Within PET-OMAD-S (machine-learned potential), Nb4AgAu11 [Cm] (far pair) is found to have an interaction energy of the pair (negative for attraction) of -0.426 eV. The (110) surface of Ca2CdAs2 [Cmc21] (12.4 Å film) was studied in r2SCAN+SOC (remark: doubtful: it includes the strain energy of another functional's geometry), where its surface energy equals 0.99 J/m2. Within DFT (PBEsol), Sc$_{2}$Ge [P4/nmm, #129] is found to have an energy of formation of -0.73 eV/atom. Within mTASK, Na$_{2}$AlGaP$_{2}$H$_{2}$ [Cm, #8] is found to have a calculated band gap of 3.36 eV. Within DFT-LDA, a zinc atom occupying a tin lattice site (site 3 of 3) in Mg$_{6}$Sn$_{5}$Bi [C2/m, #12] (1-in-10 replacement) (remark: doubtful: it includes the strain energy of another functional's geometry) is found to have a substitution energy of 0.54 eV. Within DFT (PBEsol), the (100) surface of LaTiPt2Zn [I-4m2] (6.0 Å film) is found to have a density of states within about 0.2 eV of the Fermi level of 0.879 states/eV per atom. Within r2SCAN meta-GGA, In2PAs [Pmc21] is found to have a hole mass (harmonic mean over directions) of 0.124 m_e. The Sn_Sc defect in LaScTl2Se4 [P2/m, #10] (1/4 substitution) was studied in PET-OMAD-S (machine-learned potential), where its substitution energy equals 3.14 eV. Within optB88-vdW, a selenium atom occupying a tellurium lattice site (site 3 of 4) in GeBi$_{4}$Te$_{7}$ [P$\bar{3}$m1, #164] (1-in-21 replacement) (remark: doubtful: it includes the strain energy of another functional's geometry) is found to have a substitution energy of -0.15 eV. Within r2SCAN+SOC, YZr$_{3}$N$_{4}$ [Cmmm, #65] is found to have a density of states within about 0.4 eV of the Fermi level of 0.278 states/eV per atom. Within GW (G0W0 from r2SCAN), Sr5SSe4 [I4/mmm] is found to have a calculated widest gap near the Fermi level of 3.609 eV and a calculated gap between filled and empty levels of 3.609 eV. A bismuth atom occupying a molybdenum lattice site (site 1 of 2) in WMoS$_{3}$Se [Imm2, #44] (1-in-4 replacement) was studied in r2SCAN+D3(BJ) (remark: doubtful), where its net spin moment of the cell equals 0.242 μB and its largest spin moment on one atom equals 0.126 μB. CuTa$_{2}$O$_{6}$(100) [Imm2, #44] (8.5 Å thick layer) was studied in r2SCAN meta-GGA, where its largest spin moment on one atom equals 0.636 μB. Within DFT-LDA, the neutral boron interstitial in Y$_{3}$AsS$_{2}$ [Immm, #71] (30-atom host supercell, chemical potentials taken from the elemental phases) (remark: doubtful: it includes the strain energy of another functional's geometry) is found to have a defect formation energy of 2.58 eV. A silver atom occupying a copper lattice site in SrPt$_{2}$CuGa [I$\bar{4}$m2, #119] (1-in-5 replacement) was studied in r2SCAN meta-GGA, where its density of states within about 0.4 eV of the Fermi level equals 0.397 states/eV per atom. LaRhNP [P4/nmm, #129] was studied in r2SCAN meta-GGA, where its volume equals 15.8 Å³/atom. A cadmium atom occupying a lithium lattice site in half-Heusler LiMgN (1-in-16 replacement) was studied in r2SCAN meta-GGA, where its lattice constant a equals 5.021 Å, its mean distance from the doped site to its 4 nearest neighbours equals 2.309 Å and its change in volume per atom equals 3.822 %. MgCd$_{2}$Hg$_{2}$S$_{5}$(100) [I$\bar{4}$m2, #119] (8.3 Å thick layer) was studied in DFT (PBEsol), where its ionization energy equals 5.88 eV. Cs$_{2}$Sb(110) [Pnma, #62] (8.8 Å thick layer) was studied in r2SCAN+D3(BJ)-ATM, where its electron affinity equals 1.34 eV. Tl$_{2}$SeBr$_{6}$ [I4/m, #87] was studied in GAM (remark: doubtful: it includes the strain energy of another functional's geometry), where its energy of formation equals -0.59 eV/atom. Within r2SCAN+D3(BJ), CsTcCl$_{6}$ [R$\bar{3}$m, #166] (remark: doubtful: the average over energy may be far from the value at the Fermi level itself, and can even change the other way) is found to have a density of states within about 0.4 eV of the Fermi level of 0.880 states/eV per atom. Within PET-MAD-S 1.6 (machine-learned potential), BaAl2S4 [Cccm] is found to have a volume of 25.9 Å³/atom. Within DFT (PBEsol), Sc3PtZn3Si2 [P-62m] is found to have a volume of 16.4 Å³/atom. Within HSE06 hybrid DFT, HfNb$_{11}$(010) [Cmmm, #65] (13.9 Å thick layer) is found to have a work function of 4.65 eV.